Simulation summary

crystal & system & functional & remark & result \\
\hline
gaseous Rh(Me-amd)(C2H4)⁺ & doublet, cation of: (N,N'-dimethylacetamidinato)(ethylene)rhodium & ωB97X-D3(BJ) & - & shortest centre–ligand Rh–N bond distance 1.863 Å; longest centre–ligand distance r$_{max}$(Rh–N) 2.078 Å; centre-to-ligand Rh–C distance 2.161 Å; smallest C2H4-Rh-N angle 105 degrees; largest C2H4-Rh-N angle 170 degrees; N–Rh–N angle 66 degrees \\
gaseous Rh(Me-amd)(cod)⁻ & doublet, anion of: (1,5-cyclooctadiene)(N,N'-dimethylacetamidinato)rhodium & ωB97X-D3(BJ) & the ion is at best metastable & shortest centre–ligand Rh–N bond distance 2.247 Å; longest centre–ligand distance r$_{max}$(Rh–N) 2.254 Å; shortest centre–ligand Rh–C bond distance 2.060 Å; longest centre–ligand distance r$_{max}$(Rh–C) 2.133 Å; N–Rh–N angle 59 degrees; smallest N-Rh-cod angle 150 degrees \\
gaseous Rh(iPr-amd)(CO)2⁺ & doublet, cation of: dicarbonyl(N,N'-diisopropylacetamidinato)rhodium & ωB97X-D3(BJ) & - & shortest centre–ligand Rh–N bond distance 2.038 Å; longest centre–ligand distance r$_{max}$(Rh–N) 2.050 Å; centre-to-ligand Rh–C distance 1.904 Å; C–Rh–C angle 89 degrees; smallest C–Rh–N bond angle 104 degrees; ∠(C–Rh–N)_max 167 degrees \\